DFT results

DFT (r2SCAN) gives YSeS (Pmmn) (superlattice period 2 + 2) a mean S NN distance of 2.381 angstrom.
hybrid DFT (HSE06) gives PbSeS (P2<sub>1</sub>2<sub>1</sub>2) (superlattice period 2 + 2) a mean S NN distance of 2.061 angstrom.